Computed values

Within RPBE//rev-vdW-DF2, the reaction Rh(EtCp)(chd)* + H* → Rh(chd)* + EtCpH* on Rh(211) precovered with 11.2 H per nm² (1.78 nm² cell, EtCpH: 1-ethylcyclopentadiene, chd: 1,3-cyclohexadiene) (remark: an earlier saddle may be higher) is found to have an activation barrier with respect to the separately adsorbed reactants of 0.59 eV.
A Zn atom (bonded to 4 O; 3.99 Å from the defect) at interstitial H (charge +1; as a hydroxyl; nearest metals Ga at 2.3 Å, Zn at 2.4 Å, Ga at 2.5 Å, Ga at 2.5 Å and Zn at 2.6 Å) in amorphous Ga-Zn oxide (Ga:Zn = 2:1) was studied in HSE06 on r²SCAN geometries (remark: such values missed their lab check; a learned potential made the glass), where its nuclear quadrupole coupling constant C_Q of ⁶⁷Zn equals -25.7 MHz.
One NH3 molecule in amorphous GeSe2 (at one cell's bottleneck, centred 2.56 Å from the nearest atom of the undisturbed glass, closest contact H to Se 2.45 Å) was studied in rev-vdW-DF2 on r²SCAN+rVV10 geometries (remark: not checked against measurements; a learned potential made the glass; a lower path may be missing), where its energy barrier for permeation from the gas phase to the highest saddle point on the most favourable path through the glass equals 0.17 eV and its diffusion activation energy ED (maximum along the most favourable pathway through the glass, measured from the most stable site) equals 0.57 eV.
the reaction Ru(dmbd)(CO)3* → Ru(dmbd)(CO)2* + CO* on Ru(10-15) precovered with 1.2 dmbd per nm² (1.69 nm² cell, dmbd: 2,3-dimethylbutadiene) was studied in rev-vdW-DF2 (remark: this method missed its lab check on clean surfaces' barriers; only an estimate, as no saddle converged), where its Ea,app (from the gas-phase reactant) equals -3.97 eV.